Simulation summary

compound & case & functional & remark & result \\
\hline
tetragonal (P42/nmc) Hf$_{0.5}$Zr$_{0.5}$O$_{2}$:Sc with Sc at a cation-site fraction of 6.25% and compensating V_O at an O-site fraction of 1.56% & clamped to the polar phase's (111) plane at +3% biaxial strain, in its own lowest orientation, one quasi-random Hf15Zr15Sc2O63 cell & r2SCAN+rVV10 & the tetragonal cell is distorted, and is tetragonal only on average & ⟨Z*⟩ of Sc 3.89 e; ⟨Z*⟩ of Hf 5.19 e; ⟨Z*⟩ of Zr 5.28 e; ⟨Z*⟩ of O -2.62 e \\
tetragonal (P42/nmc) ZrO2 with Sc on 6.25% of the cation sites and compensating vacancies on 1.56% of the O sites & clamped to the polar phase's (111) plane at +2% biaxial strain, in its own lowest orientation, one quasi-random Zr30Sc2O63 cell & r2SCAN+rVV10 & the tetragonal cell is distorted, and is tetragonal only on average & ⟨Z*⟩ of Sc 3.90 e; ⟨Z*⟩ of Zr 5.35 e; ⟨Z*⟩ of O -2.67 e \\
monoclinic (P21/c) ZrO$_{2}$ with Sc on 3.12% of cation sites and F on 1.56% of anion sites & stress-free, one quasi-random Zr31ScO63F cell & r2SCAN+rVV10 & - & ⟨Z*⟩ of Sc 3.99 e; ⟨Z*⟩ of Zr 5.29 e; ⟨Z*⟩ of O -2.64 e; ⟨Z*⟩ of F -1.53 e \\
polar orthorhombic (Pca21) HfO2 with Sc on 6.25% of the cation sites and compensating vacancies on 1.56% of the O sites & (111) film at -1% biaxial strain, one quasi-random Hf30Sc2O63 cell & r2SCAN+rVV10 & - & ⟨Z*⟩ of Sc 3.90 e; ⟨Z*⟩ of Hf 5.18 e; ⟨Z*⟩ of O -2.59 e \\